Calculated properties

compound  space group  case  method  remark  result  expt.
ReMo$_{3}$S$_{5}$Se$_{3}$  Pm  substitutional As impurity at the Se site (site 2 of 3), substituted fraction x = 1/6  DFT (r2SCAN)  doubtful: it includes the strain energy of another functional's geometry  energy of substitution 0.14 eV  -
ordered GaAlSe$_{2.5}$S$_{0.5}$  Cm  -  DFT (PBEsol)  -  electron band mass 0.19 m_e  -
(11$\bar{2}$0) ordered Hg$_{0.5}$Zn$_{0.5}$Te surface  P3m1  9.0 Å slab  DFT (PBE)  -  computed minimum direct band gap 1.196 eV  -
PbNbO3  Pm-3m  -  MACE-MPA-0 (machine-learned potential)  -  V/N 14.0 Å3/atom  -
(1 0 1) L10 PtFe surface  -  4.4 Å slab  DFT (PBEsol)  -  computed E$_{g}$ 0.00 eV  -
(1 1 0) GaSb surface  -  10.8 Å slab  LAK  -  E$_{vac}$ − E$_{CBM}$ 3.85 eV  electron affinity 4.06 eV (single crystal, (110) face, photoelectric threshold minus gap)
BiSbSeTe$_{2}$  R3m  freestanding sheet, 2 monolayers  rev-vdW-DF2  -  computed E$_{g}$ 0.42 eV  -
SnGeSeTe  R3m  Br substituting for Se, 25% Br  DFT (PBE)  -  computed energy gap between occupied and unoccupied states 0.000 eV  -
Li4Mg3Bi  Im-3m  -  DFT (PBEsol)  -  B$_{0}$ 29 GPa  -
(0 0 1) CdLi surface  Fd$\bar{3}$m  11.3 Å slab  DFT-LDA  -  mean nearest-neighbour (NN) spacing 2.778 angstrom; film thickness measured between the outermost atomic centers 10.01 angstrom; separation of the closest pair of atoms 2.753 angstrom  -
ordered Hg$_{0.25}$Cd$_{0.75}$S$_{0.75}$Se$_{0.25}$  P3m1  neutral Cd interstitial, pure-element reservoirs, 32-atom supercell  DFT (PBEsol)  -  formation energy E$_{f}$ 0.88 eV  -
zinc-blende GaP  F-43m  (110) surface, 7.7 Å film  revPBE  -  computed minimum direct band gap 1.966 eV  bulk GaP (zincblende, F-43m): smallest direct gap 2.78 eV (300 K)
(11$\bar{2}$0) MoZrN$_{2}$ surface  P$\bar{6}$m2  4.5 Å slab  DFT (PBE)  -  E$_{vac}$ − E$_{F}$ 3.49 eV  -
BiSbTe$_{3}$  -  neutral Te-on-Bi antisite in a sheet, 20-atom host supercell  DFT-LDA  doubtful  total spin magnetic moment of the cell 0.012 μ_B; largest local magnetic moment (spin contribution) 0.002 μ_B  -
NiCoHfSi$_{2}$  C2/m  -  MACE-MPA-0 (machine-learned potential)  -  B$_{0}$ 171 GPa  -
Mo$_{3}$NbS$_{8}$  Pmm2  substitutional Al impurity at the Mo site (site 1 of 3), substituted fraction x = 1/6  r²SCAN+D3(BJ)  -  a-axis lattice constant 3.246 angstrom; b 12.11 angstrom; unit-cell parameter c 5.626 angstrom; average distance from the impurity site to the 6 nearest atoms 2.417 angstrom; ΔV/V (per-atom volumes) 1.666 %  -
Cs$_{6}$Cl$_{5}$Br  Cmmm  substitutional Se impurity at the Cl site (site 2 of 3), 10% Se doping  DFT (PBE)  -  total spin magnetic moment of the cell 1.002 μ_B; largest local magnetic moment (spin contribution) 0.483 μ_B  -
Ba2RuNbO6  P4/mmm  N substituting for O (next to 2 Nb), 16.7% N  hybrid DFT (HSE06)  doubtful  total spin magnetic moment of the cell 2.079 μ_B; largest local magnetic moment (spin contribution) 1.464 μ_B  -
ordered SrHf$_{0.5}$Ti$_{0.5}$O$_{3}$  I4/m  -  DFT (PBEsol)  -  enthalpy of formation -3.31 eV/atom  -
CaCH2O3Cl  C2/m  Sc substituting for Ca, 1 in 4  DFT (PBEsol)  -  total spin magnetic moment of the cell 0.998 μ_B; largest local magnetic moment (spin contribution) 0.129 μ_B  -
Zr$_{3}$Ge$_{3}$N$_{8}$  R$\bar{3}$m  neutral Zr vacancy (6-fold site), 28-atom host supercell  DFT (PBEsol)  -  mean outward NN displacement Δr around the defect 0.069 angstrom; maximum displacement of a host atom from its unrelaxed position 0.082 angstrom  -
(1 1 0) Ni$_{3}$CoB$_{2}$ surface  Fmm2  5.4 Å slab  DFT (PBE)  -  computed E$_{g}$ 0.00 eV  -
SbVS$_{4}$  P$\bar{6}$m2  -  PBE+D3(BJ)  -  density of states N(E) averaged over approximately E$_{F}$ ± 0.4 eV 0.513 states/eV per atom; spin polarisation near the Fermi level -15.79 %; largest local magnetic moment (spin contribution) 0.774 μ_B  -
NiTe  -  (10-10) film, about 14 Å thick, with Se for the outermost Te  DFT (PBEsol)  -  density of states N(E) averaged over approximately E$_{F}$ ± 0.2 eV 0.628 states/eV per atom  -